Calculated properties

Compound	Space group	Case	Functional	Remark	Magnetic moment per atom [μB per atom]	measured
tetragonal yttrium manganese iron silicide Y4MnFe3Si4	P-4m2, No. 115	-	GGA-PBEsol	-	0.19	-
tetragonal La-Mn-Zn compound LaMnZn2	P4/mmm, No. 123	[100] axis strained uniaxially by -3%	GGA-PBE	-	0.79	-
tetragonal Na-Eu-Ga compound NaEuGa6	P4/mmm, No. 123	-	LDA	-	0.85	-
monoclinic H4MnO2BrCl	Cm, No. 8	+1.5% strain along [010], no Poisson relaxation	GGA-PBE	-	0.56	-
monoclinic titanium vanadium oxide TiVO4	Pc, No. 7	under biaxial strain of +3% in the (010) plane, other dimensions fixed	GGA-PBEsol	-	0.17	-
monoclinic ZrVSe2Te2	Pm, No. 6	-	r²SCAN+rVV10	-	0.24	-
rhombohedral ferric fluoride	R-3c, No. 167	-	rSCAN	-	0.00	-
cubic SrGeCrNbO6	F-43m, No. 216	in the unit cell of SrSnCrNbO6	GGA-PBEsol	-	0.30	-
tetragonal vanadium(IV) oxide (VO2)	I4/m, No. 87	FM spin arrangement	GGA-PBE	-	0.33	-
trigonal Ru-Co-Ni compound Ru3Co6Ni5	P3m1, No. 156	-	GGA-PBE	-	0.72	-
orthorhombic Co-Ni-Sn compound CoNiSn2	Pmm2, No. 25	[100] axis strained uniaxially by +1.2%	LDA	-	0.07	-
rhombohedral potassium chromium disulfide (KCrS2)	R-3m, No. 166	ferromagnetic (0001) sheets with alternating magnetization	WC	-	0.00	-
AsFeO3	R3m	-	GGA-PBE	-	0.00	-
orthorhombic copper indium tin oxide CuInSn2O6	Pmm2, No. 25	[001] axis strained uniaxially by +1.2%	GGA-PBEsol	-	0.02	-
monoclinic titanium manganese silver oxide Ti4Mn2Ag3O13	C2/m, No. 12	-	PBE+U	-	0.32	-
SrCaRu2O6	Imm2	+1.5% uniaxial strain along [100], other dimensions held	r²SCAN	-	0.40	-
cubic cobalt ferrite (CoFe2O4)	F-43m, No. 216	-	GGA-PBEsol	-	1.10	CoFe2O4 (spinel, Fd-3m): saturation moment per atom 0.529 μB (0 K)
orthorhombic Fe-Cd-In compound FeCdIn8	C222, No. 21	-	GGA-PBEsol	-	0.17	-
tetragonal hafnium zirconium cobalt boride HfZrCo6B	P4mm, No. 99	(100)-plane biaxial strain: -3.6%	GGA-PBE	-	0.29	-
tetragonal vanadium niobium oxide VNbO4	P-42_1m, No. 113	-	GGA-PBEsol	-	0.33	-
hexagonal vanadium tungsten molybdenum sulfide VWMo2S8	P-6m2, No. 187	-	optB88-vdW	-	0.06	-
ZrVS2Se2	P-3m1	-	vdW-DF	-	0.18	-
Co2CrSi Heusler alloy	-	-	WC	-	1.00	-
orthorhombic BaFe2P2I2	Immm, No. 71	-	PBEsol+U	doubtful: the cells may differ in a second way, such as a distortion that only some of them made, so their differences needn't come from the stated change	0.67	-
orthorhombic Ru-Ir-Co compound RuIrCo	Imm2, No. 44	[001] axis strained uniaxially by -2.4%	GGA-PBEsol	-	0.26	-
rhombohedral Mo-Co compound MoCo	R-3m, No. 166	-	GGA-PBEsol	-	0.00	-
cubic barium vanadium oxide Ba4V7O16	I-43m, No. 217	-	r²SCAN	-	0.41	-
LaMn2Ni3	P6/mmm	-	GGA-PBEsol	-	1.24	-
B2 TiAu	Pm-3m, No. 221	-	GGA-PBE	-	0.49	-
BaPbRu2O6	I-42m	-	LDA	-	0.27	-
TiCoCl6	R3	-	rVV10	-	0.38	-
RbCoTiF7	Cmcm	-	PBE+U	-	0.30	-